Simulation summary

Cs4MgCl6 (R-3c, No. 167); r2SCAN+rVV10; formation energy: -2.3 eV per atom